Calculated properties

orthorhombic Ti₂NbVO₈ [No. 21] by r2SCAN+rVV10 (remark: doubtful: it includes the strain energy of another functional's geometry) → ΔE_mix vs. P21 TiVO₄ and P21 TiNbO₄ -54.87 meV atom⁻¹
hexagonal LaSc₇ [No. 187] by DFT (PBEsol) → B0 50 GPa